Relaxed structures from a DFT study of the reaction O-H* + AlMe2(OiPr) → O-AlMe(OiPr)* + CH4 (first ligand exchange) on hydroxylated monoclinic ZrO2(-111), with 4.5 bridging OH per nm²

They can include metastable forms, forms that only their symmetry keeps from distorting, and reference structures, such as a clean host or a free molecule. Many lattices were held, and may come from another functional. Learned potentials proposed many of the starting structures, and made any amorphous part.

A slab (12 H, 78 O and 36 Zr atoms), relaxed in r2SCAN+rVV10 with the first 45 atoms held:
126
Lattice="11.9703 0 0 -4.9808 11.1149 0 0 0 27.5" pbc="T T F"
H 0.136 2.003 6.001
H 6.455 5.707 6.001
H 0.808 9.414 6
H 7.439 2.71 6.131
H 1.79 6.416 6.131
H -3.862 10.115 6.135
O -0.314 2.757 6.399
O 6.005 6.461 6.4
O 0.357 10.167 6.4
O 7.946 3.331 6.665
O 2.297 7.037 6.664
O -3.355 10.739 6.665
O 10.665 0.424 7.316
O 5.014 4.129 7.315
O -0.636 7.834 7.316
O 4.15 0.677 7.63
O 8.146 0.699 7.563
Zr 9.684 2.355 7.648
O -1.501 4.382 7.631
O 2.496 4.404 7.561
Zr 4.033 6.059 7.648
O -3.154 8.109 7.562
O 4.819 8.087 7.63
Zr -1.617 9.764 7.648
Zr 3.741 2.632 8.046
Zr -1.91 6.337 8.046
Zr 4.411 10.042 8.046
Zr 6.226 0.108 8.101
Zr 0.575 3.813 8.1
Zr 6.894 7.518 8.101
O 1.75 2.014 8.175
O 8.07 5.719 8.178
O 2.42 9.424 8.178
Zr 0.501 0.4 8.405
Zr 6.821 4.106 8.405
Zr 1.17 7.811 8.405
O 5.89 2.14 8.743
O 0.24 5.845 8.743
O 6.559 9.55 8.743
O -0.659 2.231 9.026
O 5.661 5.936 9.027
O 0.01 9.641 9.027
O 8.57 3.07 9.241
O 2.919 6.775 9.241
O -2.731 10.48 9.24
O 3.79 2.997 10.002
O -1.845 6.727 9.991
O 4.46 10.425 9.98
O 6.677 0.2 10.309
O 1.039 3.892 10.335
O 7.349 7.59 10.304
O 0.248 0.325 10.542
O 6.562 4.019 10.548
O 0.914 7.717 10.544
Zr 6.234 9.438 10.839
Zr 5.551 2.03 10.852
Zr -0.091 5.738 10.862
O 4.242 0.46 11.045
O -1.401 4.177 11.025
O 4.921 7.873 11.043
Zr 0.402 9.737 11.128
Zr -0.28 2.338 11.178
Zr 6.042 6.038 11.172
Zr 8.616 3.566 11.262
Zr 2.975 7.245 11.261
Zr -2.693 10.951 11.288
O 9.734 1.747 11.407
O 4.082 5.416 11.407
O -1.542 9.143 11.445
Zr 8.426 0.174 11.575
Zr 2.772 3.848 11.617
Zr -2.877 7.578 11.581
O 1.777 1.849 11.931
O 8.108 5.592 11.888
O 2.463 9.277 11.866
O 7.301 2.003 12.116
O 1.653 5.689 12.132
O -4.009 9.396 12.063
O 5.232 10.376 12.406
O 4.547 2.88 12.475
O -1.1 6.62 12.459
O 0.501 10.278 13.141
O -0.225 2.809 13.206
O 6.075 6.446 13.194
O 8.986 3.675 13.4
O 3.339 7.36 13.4
O -2.389 11.025 13.492
O 8.101 0.043 13.676
O 2.437 3.725 13.732
O -3.176 7.481 13.69
Zr 7.828 5.492 14.038
Zr 2.234 9.173 14.016
Zr 1.507 1.761 14.082
Zr 7.802 2.1 14.332
O 6.595 3.881 14.345
Zr 2.093 5.779 14.348
O 0.923 7.613 14.259
Zr 4.594 3.245 14.423
Zr -1.072 7.027 14.407
Zr -3.6 9.421 14.438
Zr 5.24 10.658 14.357
O 0.274 0.147 14.546
O 6.348 8.832 14.548
Zr -0.555 10.959 14.664
O 9.83 1.524 14.79
Zr -1.346 3.589 14.789
O 0.153 5.227 14.805
O 4.178 5.197 14.814
Zr 4.96 7.24 14.78
O 5.872 1.484 14.852
O -1.467 9.06 14.938
O 3.338 1.67 15.14
O -2.331 5.511 15.115
O 3.96 9.197 15.164
O 1.101 9.983 15.733
O 0.356 2.63 15.781
O 6.753 6.38 15.756
O 8.716 3.169 16.042
O 2.982 6.847 16.024
H 7.311 7.059 16.172
H 1.624 10.607 16.249
H 0.111 1.885 16.344
H 8.274 3.925 16.449
H 2.532 7.598 16.429
O -3.661 9.132 16.44
H 7.473 9.278 16.893

A slab (1 Al, 4 C, 21 H, 79 O and 36 Zr atoms), relaxed in r2SCAN+rVV10 with the first 45 atoms held:
141
Lattice="11.9703 0 0 -4.9808 11.1149 0 0 0 27.5" pbc="T T F"
H 0.136 2.003 6.001
H 6.455 5.707 6.001
H 0.808 9.414 6
H 7.439 2.711 6.131
H 1.79 6.416 6.131
H -3.862 10.115 6.135
O -0.314 2.757 6.399
O 6.005 6.461 6.4
O 0.357 10.167 6.4
O 7.946 3.331 6.665
O 2.297 7.037 6.664
O -3.355 10.739 6.665
O 10.665 0.424 7.316
O 5.014 4.129 7.315
O -0.636 7.834 7.316
O 4.149 0.677 7.63
O 8.146 0.699 7.563
Zr 9.684 2.355 7.648
O -1.501 4.382 7.631
O 2.496 4.404 7.561
Zr 4.033 6.059 7.648
O -3.155 8.109 7.562
O 4.819 8.087 7.63
Zr -1.617 9.764 7.647
Zr 3.741 2.632 8.046
Zr -1.91 6.337 8.046
Zr 4.411 10.042 8.046
Zr 6.226 0.108 8.101
Zr 0.575 3.813 8.1
Zr 6.894 7.518 8.101
O 1.751 2.014 8.175
O 8.07 5.719 8.178
O 2.42 9.424 8.178
Zr 0.501 0.4 8.405
Zr 6.821 4.106 8.405
Zr 1.17 7.811 8.405
O 5.89 2.14 8.743
O 0.24 5.845 8.743
O 6.559 9.55 8.743
O -0.659 2.231 9.026
O 5.661 5.936 9.027
O 0.01 9.641 9.027
O 8.57 3.07 9.241
O 2.919 6.775 9.241
O -2.731 10.48 9.241
O 3.786 2.982 10
O -1.848 6.721 9.987
O 4.458 10.427 9.977
O 6.67 0.201 10.316
O 1.04 3.88 10.332
O 7.345 7.586 10.303
O 0.25 0.326 10.54
O 6.564 4.02 10.545
O 0.912 7.721 10.547
Zr 5.554 2.031 10.847
Zr -0.084 5.732 10.848
Zr 6.228 9.44 10.836
O -1.397 4.171 11.024
O 4.92 7.874 11.047
O 4.247 0.457 11.09
Zr -0.281 2.329 11.178
Zr 6.038 6.037 11.171
Zr 0.398 9.743 11.171
Zr 8.619 3.568 11.259
Zr 2.969 7.251 11.258
Zr -2.687 10.935 11.294
O 9.732 1.749 11.403
O 4.076 5.419 11.394
O -1.546 9.133 11.442
Zr 8.423 0.176 11.569
Zr 2.771 3.852 11.604
Zr -2.881 7.573 11.575
O 1.787 1.824 11.947
O 8.106 5.59 11.893
O 2.461 9.285 11.866
O -4.009 9.397 12.044
O 7.298 2.008 12.117
O 1.653 5.69 12.117
O -1.1 6.596 12.435
O 5.225 10.389 12.396
O 4.563 2.914 12.45
O -0.227 2.792 13.207
O 6.066 6.424 13.197
O 0.455 10.189 13.214
O 8.984 3.667 13.402
O 3.34 7.353 13.395
O -2.374 10.976 13.584
O 8.093 0.048 13.669
O 2.433 3.74 13.702
O -3.152 7.482 13.682
Zr 7.822 5.503 14.04
Zr 2.211 9.169 14.017
Zr 1.502 1.752 14.077
Zr 7.807 2.103 14.328
Zr 2.105 5.771 14.34
O 0.938 7.563 14.259
Zr 5.211 10.658 14.35
Zr 4.597 3.283 14.388
O 6.607 3.888 14.372
Zr -1.038 6.941 14.376
Zr -3.693 9.405 14.438
O 0.241 0.153 14.53
O 6.316 8.827 14.454
O 5.854 1.499 14.836
O 9.819 1.523 14.794
Zr -1.351 3.563 14.795
O 0.156 5.182 14.792
O 4.174 5.211 14.816
Zr 4.944 7.245 14.784
Zr -0.541 11.051 14.801
O 3.336 1.768 15.1
O -2.33 5.483 15.116
O -1.395 8.924 15.085
O 3.958 9.193 15.165
O 6.756 6.424 15.75
O 1.178 9.977 15.722
O 0.347 2.597 15.796
O 2.982 6.843 16.029
O 8.709 3.151 16.054
H 7.275 7.123 16.19
H 0.065 1.82 16.296
H 8.269 3.915 16.449
H 2.525 7.596 16.423
O -3.636 9.082 16.388
H 1.658 10.428 16.422
Al -1.942 9.061 16.803
O -1.318 10.757 16.863
H 2.73 1.392 17.392
H 5.198 1.715 17.434
H -1.128 6.728 17.544
C 3.373 0.639 17.864
C -1.189 7.724 18.006
C 4.67 1.293 18.296
H -0.172 7.984 18.323
H -3.262 10.619 18.681
H 5.325 0.557 18.775
H -1.788 7.588 18.913
H 4.479 2.099 19.009
C -2.343 11.105 19.023
H -1.708 10.36 19.515
H 2.363 0.743 19.767

A slab (1 Al, 4 C, 21 H, 79 O and 36 Zr atoms), relaxed in r2SCAN+rVV10 with the first 45 atoms held:
141
Lattice="11.9703 0 0 -4.9808 11.1149 0 0 0 27.5" pbc="T T F"
H 0.136 2.003 6.001
H 6.455 5.707 6.001
H 0.808 9.414 6
H 7.439 2.711 6.131
H 1.79 6.416 6.131
H -3.862 10.115 6.135
O -0.314 2.757 6.399
O 6.005 6.461 6.4
O 0.357 10.167 6.4
O 7.946 3.331 6.665
O 2.297 7.037 6.664
O -3.355 10.739 6.665
O 10.665 0.424 7.316
O 5.014 4.129 7.315
O -0.636 7.834 7.316
O 4.149 0.677 7.63
O 8.146 0.699 7.563
Zr 9.684 2.355 7.648
O -1.501 4.382 7.631
O 2.496 4.404 7.561
Zr 4.033 6.059 7.648
O -3.155 8.109 7.562
O 4.819 8.087 7.63
Zr -1.617 9.764 7.647
Zr 3.741 2.632 8.046
Zr -1.91 6.337 8.046
Zr 4.411 10.042 8.046
Zr 6.226 0.108 8.101
Zr 0.575 3.813 8.1
Zr 6.894 7.518 8.101
O 1.751 2.014 8.175
O 8.07 5.719 8.178
O 2.42 9.424 8.178
Zr 0.501 0.4 8.405
Zr 6.821 4.106 8.405
Zr 1.17 7.811 8.405
O 5.89 2.14 8.743
O 0.24 5.845 8.743
O 6.559 9.55 8.743
O -0.659 2.231 9.026
O 5.661 5.936 9.027
O 0.01 9.641 9.027
O 8.57 3.07 9.241
O 2.919 6.775 9.241
O -2.731 10.48 9.241
O 3.787 2.983 10
O -1.848 6.723 9.987
O 4.46 10.429 9.977
O 6.67 0.202 10.315
O 1.041 3.88 10.332
O 7.346 7.586 10.303
O 0.251 0.326 10.54
O 6.564 4.021 10.546
O 0.912 7.72 10.547
Zr 5.554 2.031 10.847
Zr -0.083 5.732 10.848
Zr 6.23 9.44 10.835
O -1.397 4.172 11.021
O 4.921 7.874 11.045
O 4.248 0.457 11.088
Zr -0.28 2.33 11.179
Zr 6.039 6.038 11.171
Zr 0.399 9.743 11.17
Zr 8.62 3.569 11.258
Zr 2.97 7.249 11.257
Zr -2.686 10.936 11.294
O 9.732 1.75 11.404
O 4.078 5.417 11.394
O -1.545 9.134 11.444
Zr 8.424 0.177 11.567
Zr 2.772 3.851 11.605
Zr -2.881 7.575 11.576
O 1.789 1.823 11.948
O 8.107 5.591 11.893
O 2.463 9.285 11.861
O -4.007 9.399 12.042
O 7.298 2.008 12.117
O 1.654 5.69 12.117
O -1.1 6.596 12.436
O 5.224 10.386 12.395
O 4.562 2.909 12.454
O -0.224 2.799 13.204
O 6.069 6.429 13.197
O 0.458 10.191 13.213
O 8.984 3.668 13.401
O 3.344 7.352 13.393
O -2.367 10.978 13.589
O 8.095 0.049 13.667
O 2.434 3.74 13.704
O -3.15 7.486 13.685
Zr 7.824 5.503 14.039
Zr 2.218 9.167 14.009
Zr 1.509 1.754 14.079
Zr 7.807 2.103 14.328
Zr 2.106 5.773 14.339
O 0.939 7.565 14.253
Zr 5.214 10.66 14.347
Zr 4.597 3.283 14.393
O 6.607 3.888 14.365
Zr -1.037 6.943 14.376
Zr -3.689 9.412 14.443
O 0.241 0.158 14.515
O 6.322 8.829 14.463
O 9.82 1.524 14.792
Zr -1.35 3.567 14.79
O 0.158 5.185 14.794
O 4.175 5.212 14.816
Zr 4.947 7.247 14.783
Zr -0.532 11.048 14.804
O 5.858 1.499 14.854
O 3.337 1.769 15.109
O -2.329 5.486 15.115
O -1.391 8.925 15.093
O 3.963 9.192 15.16
O 1.205 9.975 15.717
O 0.335 2.595 15.792
O 6.755 6.419 15.752
O 2.98 6.848 16.026
O 8.707 3.153 16.051
H 7.272 7.111 16.201
H 0.034 1.813 16.273
H 8.264 3.914 16.447
H 2.522 7.602 16.417
O -3.624 9.131 16.396
H 1.713 10.452 16.379
Al -1.934 9.072 16.813
O -1.247 10.741 16.872
H 4.366 1.448 17.548
H 1.931 1.523 17.475
H -1.412 6.694 17.622
C 3.81 0.586 17.941
C -1.233 7.705 18.014
H -0.153 7.805 18.17
C 2.414 1.033 18.322
H 1.81 0.172 18.629
H 0.576 10.744 18.789
H -1.705 7.722 19.003
C -0.405 11.103 19.108
H 2.452 1.742 19.153
H -0.952 10.259 19.539
H 4.719 0.737 19.891

A slab (1 Al, 4 C, 21 H, 79 O and 36 Zr atoms), relaxed in r2SCAN+rVV10 with the first 45 atoms held:
141
Lattice="11.9703 0 0 -4.9808 11.1149 0 0 0 27.5" pbc="T T F"
H 0.136 2.003 6.001
H 6.455 5.707 6.001
H 0.808 9.414 6
H 7.439 2.711 6.131
H 1.79 6.416 6.131
H -3.862 10.115 6.135
O -0.314 2.757 6.399
O 6.005 6.461 6.4
O 0.357 10.167 6.4
O 7.946 3.331 6.665
O 2.297 7.037 6.664
O -3.355 10.739 6.665
O 10.665 0.424 7.316
O 5.014 4.129 7.315
O -0.636 7.834 7.316
O 4.149 0.677 7.63
O 8.146 0.699 7.563
Zr 9.684 2.355 7.648
O -1.501 4.382 7.631
O 2.496 4.404 7.561
Zr 4.033 6.059 7.648
O -3.155 8.109 7.562
O 4.819 8.087 7.63
Zr -1.617 9.764 7.647
Zr 3.741 2.632 8.046
Zr -1.91 6.337 8.046
Zr 4.411 10.042 8.046
Zr 6.226 0.108 8.101
Zr 0.575 3.813 8.1
Zr 6.894 7.518 8.101
O 1.751 2.014 8.175
O 8.07 5.719 8.178
O 2.42 9.424 8.178
Zr 0.501 0.4 8.405
Zr 6.821 4.106 8.405
Zr 1.17 7.811 8.405
O 5.89 2.14 8.743
O 0.24 5.845 8.743
O 6.559 9.55 8.743
O -0.659 2.231 9.026
O 5.661 5.936 9.027
O 0.01 9.641 9.027
O 8.57 3.07 9.241
O 2.919 6.775 9.241
O -2.731 10.48 9.241
O 3.786 2.981 9.999
O -1.848 6.722 9.987
O 4.459 10.428 9.977
O 6.67 0.202 10.316
O 1.041 3.879 10.331
O 7.345 7.586 10.304
O 0.251 0.326 10.54
O 6.564 4.021 10.545
O 0.912 7.721 10.547
Zr 5.555 2.031 10.846
Zr -0.083 5.732 10.846
Zr 6.229 9.44 10.836
O -1.396 4.171 11.022
O 4.92 7.874 11.046
O 4.248 0.457 11.091
Zr -0.28 2.329 11.179
Zr 6.039 6.037 11.171
Zr 0.398 9.745 11.175
Zr 8.62 3.569 11.258
Zr 2.97 7.251 11.257
Zr -2.686 10.935 11.295
O 9.733 1.749 11.403
O 4.077 5.419 11.394
O -1.546 9.133 11.444
Zr 8.424 0.177 11.568
Zr 2.772 3.852 11.603
Zr -2.882 7.574 11.575
O 1.789 1.822 11.949
O 8.107 5.591 11.893
O 2.46 9.286 11.864
O -4.007 9.399 12.044
O 7.299 2.009 12.116
O 1.653 5.69 12.116
O 4.563 2.915 12.448
O -1.101 6.595 12.432
O 5.225 10.387 12.395
O -0.225 2.795 13.206
O 6.068 6.425 13.197
O 0.452 10.191 13.222
O 8.983 3.668 13.402
O 3.343 7.352 13.393
O -2.366 10.975 13.596
O 8.095 0.048 13.667
O 2.435 3.74 13.7
O -3.151 7.484 13.683
Zr 7.823 5.503 14.04
Zr 2.216 9.168 14.012
Zr 1.507 1.751 14.08
Zr 7.807 2.103 14.326
Zr 2.106 5.772 14.338
O 0.939 7.563 14.253
Zr 5.214 10.659 14.349
Zr 4.597 3.282 14.386
O 6.607 3.888 14.371
Zr -1.035 6.939 14.371
Zr -3.69 9.408 14.442
O 0.242 0.155 14.522
O 6.32 8.827 14.461
O 5.854 1.497 14.83
O 9.819 1.524 14.792
Zr -1.351 3.563 14.793
O 0.158 5.184 14.789
O 4.175 5.211 14.815
Zr 4.946 7.246 14.784
Zr -0.532 11.052 14.819
O 3.336 1.771 15.107
O -2.328 5.484 15.117
O -1.39 8.917 15.095
O 3.961 9.192 15.163
O 1.2 9.975 15.719
O 0.347 2.607 15.79
O 6.755 6.421 15.751
O 2.982 6.845 16.026
O 8.708 3.149 16.054
H 7.272 7.116 16.198
H 0.085 1.841 16.317
H 8.265 3.911 16.448
H 2.526 7.6 16.418
O -3.627 9.109 16.394
H 1.695 10.412 16.417
Al -1.936 9.057 16.81
O -1.258 10.727 16.902
H 2.173 1.809 17.448
H 4.672 2.143 17.354
H -1.416 6.721 17.738
H 5.763 0.916 18.032
H 1.501 0.313 18.139
C 3.659 0.399 18.11
C -1.215 7.751 18.064
C 2.297 1.058 18.231
C 4.791 1.404 18.151
H -0.129 7.847 18.175
H -1.186 10.807 18.944
H 4.791 1.931 19.108
H -1.651 7.832 19.066
H 2.199 1.551 19.203

A slab (1 Al, 4 C, 21 H, 79 O and 36 Zr atoms), relaxed in r2SCAN+rVV10 with the first 45 atoms held:
141
Lattice="11.9703 0 0 -4.9808 11.1149 0 0 0 27.5" pbc="T T F"
H 0.136 2.003 6.001
H 6.455 5.707 6.001
H 0.808 9.414 6
H 7.439 2.71 6.131
H 1.79 6.416 6.131
H -3.862 10.115 6.135
O -0.314 2.757 6.399
O 6.005 6.461 6.4
O 0.357 10.167 6.4
O 7.946 3.331 6.665
O 2.297 7.037 6.664
O -3.355 10.739 6.665
O 10.665 0.424 7.316
O 5.014 4.129 7.315
O -0.636 7.834 7.316
O 4.15 0.677 7.63
O 8.146 0.699 7.563
Zr 9.684 2.355 7.648
O -1.501 4.382 7.631
O 2.496 4.404 7.561
Zr 4.033 6.059 7.648
O -3.154 8.109 7.562
O 4.819 8.087 7.63
Zr -1.617 9.764 7.648
Zr 3.741 2.632 8.046
Zr -1.91 6.337 8.046
Zr 4.411 10.042 8.046
Zr 6.226 0.108 8.101
Zr 0.575 3.813 8.1
Zr 6.894 7.518 8.101
O 1.75 2.014 8.175
O 8.07 5.719 8.178
O 2.42 9.424 8.178
Zr 0.501 0.4 8.405
Zr 6.821 4.106 8.405
Zr 1.17 7.811 8.405
O 5.89 2.14 8.743
O 0.24 5.845 8.743
O 6.559 9.55 8.743
O -0.659 2.231 9.026
O 5.661 5.936 9.027
O 0.01 9.641 9.027
O 8.57 3.07 9.241
O 2.919 6.775 9.241
O -2.731 10.48 9.24
O 3.789 3.019 9.977
O -1.862 6.688 10
O 4.472 10.429 9.987
O 6.676 0.176 10.304
O 1.02 3.907 10.315
O 7.362 7.585 10.332
O 0.243 0.311 10.546
O 6.57 4.031 10.541
O 0.914 7.726 10.546
Zr 5.557 2.03 10.836
Zr -0.092 5.735 10.847
Zr 6.237 9.438 10.848
O 4.25 0.464 11.045
O 4.925 7.877 11.021
O -1.403 4.162 11.088
Zr -0.274 2.334 11.17
Zr 6.042 6.035 11.178
Zr 0.39 9.743 11.171
Zr 8.612 3.526 11.296
Zr 2.973 7.274 11.258
Zr -2.68 10.956 11.256
O 9.754 1.724 11.445
O 4.083 5.454 11.404
O -1.571 9.124 11.395
Zr 8.419 0.166 11.576
Zr 2.772 3.882 11.568
Zr -2.874 7.556 11.604
O 1.791 1.875 11.863
O 8.109 5.529 11.948
O 2.458 9.296 11.893
O 7.292 1.989 12.044
O 1.649 5.713 12.117
O -3.996 9.396 12.117
O 4.552 2.974 12.397
O 5.221 10.302 12.435
O -1.088 6.613 12.453
O -0.212 2.783 13.213
O 6.096 6.503 13.204
O 0.419 10.133 13.196
O 3.334 7.373 13.4
O -2.308 11.057 13.393
O 8.932 3.569 13.588
O 8.149 0.076 13.684
O 2.444 3.754 13.669
O -3.215 7.444 13.702
Zr 1.544 1.758 14.011
Zr 2.175 9.207 14.038
Zr 7.828 5.458 14.079
O 0.27 0.156 14.261
Zr 4.541 3.25 14.349
Zr 2.156 5.81 14.328
Zr -3.542 9.477 14.339
Zr 7.608 2.001 14.443
Zr -1.055 6.986 14.391
O 0.956 7.593 14.363
Zr 5.285 10.648 14.375
O 5.649 1.419 14.463
O 6.559 3.862 14.515
Zr -1.203 3.64 14.804
O 4.169 5.229 14.794
Zr 4.97 7.27 14.79
O -1.476 8.916 14.814
O 6.479 8.889 14.792
Zr -0.705 10.952 14.783
O 0.207 5.205 14.853
O 9.909 1.516 15.09
O -2.314 5.475 15.111
O 3.993 9.19 15.115
O 3.289 1.782 15.162
O 0.532 2.568 15.72
O 6.656 6.299 15.792
O 1.104 10.124 15.75
O -2.666 10.549 16.027
O 3.056 6.86 16.052
H 1.622 10.819 16.196
H 6.358 5.519 16.277
H 1.855 0.189 16.416
O 7.675 1.714 16.395
H 1.048 3.053 16.371
H 2.615 7.623 16.446
Al 9.366 1.662 16.809
O 10.046 3.332 16.869
H 8.246 5.229 17.485
H -1.288 5.149 17.552
H 4.886 10.4 17.631
C -1.845 4.287 17.942
C 10.078 0.297 18.005
H 11.165 0.378 18.124
C 8.731 4.736 18.329
H 8.126 3.876 18.636
H -0.101 3.317 18.782
H 9.642 0.334 19.01
C -1.08 3.681 19.105
H 8.774 5.443 19.161
H 10.34 2.838 19.535
H -0.93 4.426 19.891

A slab (1 Al, 4 C, 21 H, 79 O and 36 Zr atoms), relaxed in r2SCAN+rVV10 with the first 45 atoms held:
141
Lattice="11.9703 0 0 -4.9808 11.1149 0 0 0 27.5" pbc="T T F"
H 0.136 2.003 6.001
H 6.455 5.707 6.001
H 0.808 9.414 6
H 7.439 2.71 6.131
H 1.79 6.416 6.131
H -3.862 10.115 6.135
O -0.314 2.757 6.399
O 6.005 6.461 6.4
O 0.357 10.167 6.4
O 7.946 3.331 6.665
O 2.297 7.037 6.664
O -3.355 10.739 6.665
O 10.665 0.424 7.316
O 5.014 4.129 7.315
O -0.636 7.834 7.316
O 4.15 0.677 7.63
O 8.146 0.699 7.563
Zr 9.684 2.355 7.648
O -1.501 4.382 7.631
O 2.496 4.404 7.561
Zr 4.033 6.059 7.648
O -3.154 8.109 7.562
O 4.819 8.087 7.63
Zr -1.617 9.764 7.648
Zr 3.741 2.632 8.046
Zr -1.91 6.337 8.046
Zr 4.411 10.042 8.046
Zr 6.226 0.108 8.101
Zr 0.575 3.813 8.1
Zr 6.894 7.518 8.101
O 1.75 2.014 8.175
O 8.07 5.719 8.178
O 2.42 9.424 8.178
Zr 0.501 0.4 8.405
Zr 6.821 4.106 8.405
Zr 1.17 7.811 8.405
O 5.89 2.14 8.743
O 0.24 5.845 8.743
O 6.559 9.55 8.743
O -0.659 2.231 9.026
O 5.661 5.936 9.027
O 0.01 9.641 9.027
O 8.57 3.07 9.241
O 2.919 6.775 9.241
O -2.731 10.48 9.24
O 3.786 2.982 10
O -1.848 6.722 9.986
O 4.459 10.428 9.978
O 6.67 0.202 10.316
O 1.041 3.878 10.331
O 7.345 7.586 10.304
O 0.25 0.326 10.541
O 6.563 4.02 10.545
O 0.912 7.72 10.548
Zr 5.555 2.031 10.847
Zr -0.082 5.732 10.846
Zr 6.228 9.441 10.837
O -1.397 4.171 11.023
O 4.919 7.875 11.047
O 4.247 0.457 11.09
Zr -0.281 2.329 11.18
Zr 6.038 6.037 11.171
Zr 0.397 9.745 11.175
Zr 8.621 3.569 11.258
Zr 2.969 7.251 11.258
Zr -2.687 10.936 11.294
O 9.732 1.75 11.403
O 4.076 5.418 11.394
O -1.547 9.134 11.445
Zr 8.423 0.177 11.569
Zr 2.772 3.85 11.604
Zr -2.882 7.573 11.574
O 1.788 1.822 11.948
O 8.105 5.59 11.892
O 2.459 9.286 11.865
O -4.008 9.4 12.045
O 7.298 2.008 12.118
O 1.652 5.689 12.117
O 4.562 2.914 12.45
O -1.102 6.593 12.431
O 5.225 10.39 12.396
O -0.227 2.792 13.206
O 6.066 6.424 13.197
O 0.453 10.196 13.221
O 8.981 3.669 13.402
O 3.342 7.353 13.393
O -2.37 10.98 13.594
O 8.095 0.048 13.669
O 2.435 3.737 13.702
O -3.154 7.481 13.68
Zr 7.823 5.503 14.04
Zr 2.213 9.167 14.013
Zr 1.508 1.751 14.081
Zr 7.806 2.103 14.327
Zr 2.104 5.771 14.337
O 0.937 7.564 14.252
Zr 4.596 3.282 14.388
O 6.605 3.887 14.374
Zr -1.037 6.938 14.37
Zr -3.693 9.407 14.438
Zr 5.212 10.66 14.35
O 0.242 0.152 14.533
O 6.317 8.827 14.454
O 5.855 1.495 14.837
O 9.818 1.524 14.791
Zr -1.352 3.562 14.794
O 0.158 5.184 14.789
O 4.173 5.211 14.817
Zr 4.946 7.245 14.783
Zr -0.536 11.049 14.819
O 3.338 1.769 15.112
O -2.328 5.485 15.117
O -1.393 8.922 15.075
O 3.96 9.192 15.164
O 1.195 9.971 15.723
O 0.349 2.612 15.788
O 6.756 6.426 15.75
O 2.975 6.844 16.026
O 8.71 3.15 16.054
H 7.275 7.127 16.186
H 0.098 1.852 16.328
H 8.269 3.913 16.449
H 2.516 7.596 16.42
O -3.627 9.073 16.387
H 1.7 10.433 16.398
Al -1.933 9.025 16.792
O -1.273 10.7 16.904
H 2.26 1.881 17.397
H 4.819 2.003 17.383
H -0.613 6.916 17.471
H 1.468 0.409 18.009
C -1.203 7.678 18.004
C 3.62 0.368 18.111
H 5.751 0.738 18.207
C 2.296 1.107 18.167
C 4.812 1.297 18.217
H -1.979 7.131 18.547
H -0.52 8.105 18.747
H -1.316 10.768 18.948
H 2.167 1.581 19.144
H 4.767 1.867 19.148
